Computed values

At the HSE06 ΔSCF on r²SCAN+rVV10 geometries level, a surface Hf atom (bonded to 4 O and 2 F, and to F of the adsorbate; 1.1 Å below the adsorbate-free surface's top heavy atom; one of 2 alike) beside reacted hexafluorobutadiene (split into C4F5 (on Hf and O) and F (on Hf)) on fluorinated monoclinic HfO₂(001) surface with 7.6 bridging F atoms per nm² (surface coverage 0.95 nm⁻²) (remark: its lab check passed, but had no case like this; one of several forms of this termination; the surface is metastable, as it has a lower form; its calibration, in a metal, may not carry over; other products may be lower; less sure for a transition metal in a compound) shows a BE(Hf 4f7/2) relative to E_vac of the surface prior to adsorption (single-line experimental calibration) of 22.76 eV.